Calculated properties

ωB97M-V/SMD//B3LYP-D4 with 12 explicit outer waters plus a DLPNO-CCSD(T) correction found without them gives [Pd(C2H4NO2)(H2O)2]⁺(aq) = [Pd(C2H4NO2)(OH)(H2O)](aq) + H⁺(aq) (ligand, in any protonation state: glycinate) (remark: the same calculation in ωB97M-V/SMD missed its lab check; the method's mean absolute error on like measurements is 1.9 log units) a −log₁₀ Ka (T = 25 °C) of 6.6.
HISS gives near-interface W_Ga plus F in an a-HfO2/a-InGaZnO4 stack (a-InGaZnO4 side of interface 1, d = 2.8 Å) (remark: one site in one model; the glass itself may hold the carrier; its depth differs with its charge; not checked against measurements) an Et − Ev (+2/+1), a-InGaZnO4 of 3.45 eV.
ωB97M-V//ωB97X-D3(BJ) predicts that the gas-phase dissociation P(NEt2)2(OH)⁺ → P(NEt2)(OH)⁺ + NEt2 (remark: not checked against measurements) has a dissociation energy D_0 of 1.71 eV.
binary-encounter-Bethe (BEB) theory on G0W0 levels//ωB97X-D3(BJ) predicts that gaseous MoCpCl(CO) (name: carbonylchloro(cyclopentadienyl)molybdenum) (remark: not checked against measurements) has a total ionisation cross section σ_ion for 50 eV electrons of 23.2 Å², a total ionisation cross section σ_ion for 70 eV electrons of 24.3 Å², a total ionisation cross section σ_ion for 100 eV electrons of 23.6 Å², a total ionisation cross section σ_ion for 200 eV electrons of 18.7 Å², a total ionisation cross section σ_ion for 500 eV electrons of 11.0 Å² and a total ionisation cross section σ_ion for 1000 eV electrons of 6.65 Å².
binary-encounter-Bethe (BEB) theory on G0W0 levels//ωB97X-D3(BJ) gives gaseous MoOCl(OtBu) (name: (tert-butoxo)chlorooxomolybdenum) (remark: not checked against measurements) a total ionisation cross section σ_ion for 10 eV electrons of 0.167 Å², a total ionisation cross section σ_ion for 12 eV electrons of 0.644 Å², a total ionisation cross section σ_ion for 15 eV electrons of 2.84 Å², a total ionisation cross section σ_ion for 20 eV electrons of 7.87 Å², a total ionisation cross section σ_ion for 30 eV electrons of 15.1 Å² and a total ionisation cross section σ_ion for 50 eV electrons of 21.1 Å².
RPBE//rev-vdW-DF2 gives AlH(CH3)2* → Al(CH3)2* + H* on Al/Ni-terminated NiAl(110) with 1.2 iPr-dad per nm² (1.64 nm² cell, iPr-dad: 1,4-diisopropyl-1,4-diazabutadiene) (remark: this method puts whole depositions too far uphill) a reaction energy with each species adsorbed separately of -0.06 eV.
RPBE//rev-vdW-DF2 gives NH2N_ads on iridium (100) (remark: the same calculation in rev-vdW-DF2 missed its lab check) a ΔEf [NH3(g)/H2(g) reference] of 1.51 eV.
r2SCAN meta-GGA predicts that an O atom (bonded to 4 Zn; 2.69 Å from the defect) at an O vacancy holding one H (charge +1; as H on metal; the missing O was bonded to 1 Ga and 3 Zn; nearest metals Ga at 1.8 Å, Zn at 2.1 Å, Zn at 2.6 Å, Zn at 2.8 Å and Ga at 3.2 Å) in amorphous Ga-Zn-O with Ga:Zn = 1:5 (remark: not checked against measurements; a learned potential made the glass; without the cell's charged background, about 0.2 eV higher per unit of positive charge; with the core hole its sign may differ) has an initial-state chemical shift of the O 1s binding energy from its mean in the defect-free film of 0.26 eV and an initial-state O 1s core-level shift (CLS) from the same atom's binding energy in the pristine structure of 0.30 eV.
HISS gives near-interfacial O_i defect in an a-HfO2/a-Al2O3 stack (within amorphous Al2O3, 0.9 Å off interface 2, attached to 2 O in charge state q = +2, to 2 Al and 2 Hf in charge state q = -2) (remark: one site in one model; the defect moves or rebonds away from this site; not converged with the cell's size; its depth differs with its charge; the same calculation in HSE06 missed its lab check) an effective correlation energy U_eff at charge state +1 of -0.85 eV.
r2SCAN ΔSCF on r2SCAN+rVV10 geometries predicts that a C atom (in C8H17FeN2; bonded to H, N and 2 C; one of 2 alike) of the adsorbed product of the step O-H* + Fe(iPr-amd)2 → O-Fe(iPr-amd)* + HiPr-amd (iPr-amd = N,N'-diisopropylacetamidinato) on α-cristobalite SiO2(101) with 4.9 single silanols per nm² (coverage 0.61 per nm²) (remark: its lab check passed, but had no case like this; the product may have lower forms; less sure, as electrons probably drifted into a level that the hole pulls down) has a C 1s BE (vs. E_vac of the adsorbate-free surface, one-point calibration to experiment) of 290.89 eV.
r2SCAN meta-GGA gives S diffusion along a Σ9 symmetric tilt grain boundary in bcc Mo with (114) boundary plane and [1-10] tilt axis (remark: this method missed its lab check) a [1-10] diffusion activation energy, migration plus any defect formation of 1.32 eV.
r2SCAN meta-GGA gives a Zn atom (bonded to 4 O; 2.18 Å from the defect) at an O vacancy (charge 0; the missing O was bonded to 2 In and 2 Zn; nearest metals In at 1.9 Å, In at 1.9 Å, Zn at 2.2 Å, Zn at 2.3 Å and Ga at 3.4 Å) in amorphous InGaZnO4 (cooled at 3 K/ps) (remark: such values missed their lab check; a learned potential made the glass) a C_Q(⁶⁷Zn) of -25.1 MHz and an EFG asymmetry parameter η of 0.54.